According to MACE-MPA-0 (machine-learned potential), NbTiC2 (Pmm2, No. 25) has a lowest optical phonon at the zone centre (negative if imaginary) of 77.60 cm⁻¹.

According to DFT (r2SCAN), tungsten triselenide (Im-3, No. 204) (-1% biaxial strain in the (001) plane) has a lowest optical phonon at the zone centre (negative if imaginary) of 76.26 cm⁻¹.

At the DFT (PBEsol) level, Ca2MgNBi (P4/mmm) shows a lowest optical phonon at the zone centre (negative if imaginary) of 86.03 cm⁻¹.

According to DFT (r2SCAN), Sn2CdMg2Te5 (R3m, No. 160) (on the lattice of Mg2CdZn2Te5) has a lowest optical phonon at the zone centre (negative if imaginary) of -39.94 cm⁻¹.